{"compound": "InAl2GaAs2Sb2", "space_group": "Pm, #6", "method": "DFT-HSE06", "volume [Å³/atom]": 27.3}
{"compound": "ScTeH", "space_group": "P-6m2, #187", "method": "PBE0", "bulk modulus [GPa]": 83}
{"compound": "hexagonal ZnTiO3", "system": "+1.5% uniaxial strain along [0001]", "method": "DFT (LDA)", "energy relative to the unstrained cell [meV/atom]": 1.381, "uniaxial stress, positive in tension [GPa]": 3.254}
{"compound": "mercury zinc selenide (HgZn2Se3)", "space_group": "C2, #5", "method": "Stillinger-Weber (force field)", "volume [Å³/atom]": 22.7}
{"compound": "4H-SiC", "system": "-3.6% biaxial strain in the (0001) plane", "method": "DFT (LDA)", "calculated band gap [eV]": 1.82, "measured": "unstrained SiC (4H, P63mc): band gap 3.3 eV (indirect)"}
{"compound": "strontium thorium chloride (SrThCl6)", "space_group": "R-3, #148", "method": "revTPSS", "remark": "doubtful: it includes the strain energy of another functional's geometry", "energy of formation [eV/atom]": -2.30}
{"compound": "TeAsI", "space_group": "P63mc, #186", "method": "HSE06+D3", "volume [Å³/atom]": 31.6}
{"compound": "Ba-Mg-Cd-Ga compound BaMg2CdGa", "space_group": "I4mm, #107", "method": "DFT-r2SCAN", "resistivity from phonons at 300 K (in the basal plane) [μΩ cm]": 34.39, "resistivity from phonons at 300 K (along c) [μΩ cm]": 19.78, "electron-phonon coupling constant λ": 0.407, "electrons' mean free path at 300 K [nm]": 7.358}
{"compound": "Ti-Au compound TiAu5", "space_group": "Cmmm, #65", "system": "at 15 GPa", "method": "HSEsol", "volume [Å³/atom]": 15.6}
{"compound": "Y2Mn2CSi2", "space_group": "C2/m", "system": "at 1.5 GPa", "method": "PET-OMat-S (machine-learned potential)", "remark": "without LO-TO splitting", "top optical phonon [cm-1]": 699}
{"compound": "Ti4WCu3", "space_group": "P4/mmm", "method": "TPSS", "remark": "doubtful: it includes the strain energy of another functional's geometry", "energy of formation [eV/atom]": -0.03}
{"compound": "Pd-Au-In compound PdAuIn2", "space_group": "P4/mmm, #123", "method": "PBEsol+SOC", "density of states within about 0.2 eV of the Fermi level [states/eV per atom]": 0.279, "mean Fermi velocity [10⁵ m/s]": 9.861}
{"compound": "Hf-Sn compound Hf2Sn", "space_group": "Cmmm, #65", "system": "+2% biaxial strain in the (100) plane, other dimensions held", "method": "DFT-r2SCAN", "remark": "without LO-TO splitting", "top optical phonon [cm-1]": 165}
{"compound": "magnesium indium aluminum oxide (MgInAlO4)", "space_group": "R3m, #160", "system": "+2% uniaxial strain along [0001], other dimensions held", "method": "DFT-r2SCAN", "calculated band gap [eV]": 3.15}
{"compound": "WVS2Se2", "space_group": "P3m1", "method": "r²SCAN+D3(BJ)", "energy of formation [eV/atom]": -0.89}
{"compound": "CaRuO4", "space_group": "I41/a", "system": "-1% biaxial strain in the (001) plane", "method": "MACE-MPA-0 (machine-learned potential)", "lowest optical phonon at the zone centre (negative if imaginary) [cm⁻¹]": 68.19}